Calculated properties

| crystal | space group | case | theory | remark | result |
|---|---|---|---|---|---|
| Re5Fe3 | Cmmm | - | GGA-PBEsol | doubtful | D(E) averaged from about 0.2 eV below to about 0.2 eV above E<sub>F</sub> 0.974 states/eV per atom |
| MoRu<sub>4</sub>Ge<sub>3</sub> | No. 139 | - | r²SCAN | - | D(E) averaged from about 0.2 eV below to about 0.2 eV above E<sub>F</sub> 0.462 states/eV per atom; largest single-site spin moment (m<sub>max</sub>) 1.327 Bohr magnetons |
| PtAuSe<sub>2</sub> | No. 10 | - | mBEEF | - | D(E) averaged from about 0.2 eV below to about 0.2 eV above E<sub>F</sub> 0.239 states/eV per atom |
| Cu<sub>2</sub>Ge | No. 225 | - | WC | - | D(E) averaged from about 0.2 eV below to about 0.2 eV above E<sub>F</sub> 0.372 states/eV per atom; average electron speed at the Fermi level 10.61 10⁵ m/s |
| Zr<sub>6</sub>W | No. 148 | - | GGA-PBEsol | - | D(E) averaged from about 0.2 eV below to about 0.2 eV above E<sub>F</sub> 1.233 states/eV per atom |
| VTi2SiC4 | P3m1 | - | SCAN | - | D(E) averaged from about 0.2 eV below to about 0.2 eV above E<sub>F</sub> 0.406 states/eV per atom |
| RbAuF<sub>4</sub> | No. 123 | at p = 2.5 GPa | r²SCAN+D3(BJ) | - | D(E) averaged from about 0.2 eV below to about 0.2 eV above E<sub>F</sub> 0.151 states/eV per atom |
| CuCo5 | Cmmm | +2.25% biaxial strain in the (100) plane, other dimensions held | r²SCAN | - | D(E) averaged from about 0.2 eV below to about 0.2 eV above E<sub>F</sub> 0.698 states/eV per atom; spin polarisation in the vicinity of the Fermi level -63.35 %; largest single-site spin moment (m<sub>max</sub>) 2.017 Bohr magnetons; average in-plane normal stress (+ tensile, − compressive) 8.731 GPa |
| FeCo<sub>3</sub>Zn<sub>4</sub> | No. 123 | - | GGA-PBEsol | - | D(E) averaged from about 0.2 eV below to about 0.2 eV above E<sub>F</sub> 1.333 states/eV per atom; spin polarisation in the vicinity of the Fermi level -75.95 %; largest single-site spin moment (m<sub>max</sub>) 2.367 Bohr magnetons |
| MgTi<sub>3</sub>Ru<sub>4</sub> | No. 166 | in the MgTi<sub>3</sub>Fe<sub>4</sub> lattice | vdW-DF-C09 | - | D(E) averaged from about 0.2 eV below to about 0.2 eV above E<sub>F</sub> 0.667 states/eV per atom |
| ZrTiSe<sub>2</sub>Te<sub>2</sub> | No. 156 | - | r²SCAN+D3(BJ) | - | D(E) averaged from about 0.2 eV below to about 0.2 eV above E<sub>F</sub> 0.267 states/eV per atom |
| Ga5N2PSb2 | R3m | - | GGA-PBEsol | - | D(E) averaged from about 0.2 eV below to about 0.2 eV above E<sub>F</sub> 0.182 states/eV per atom |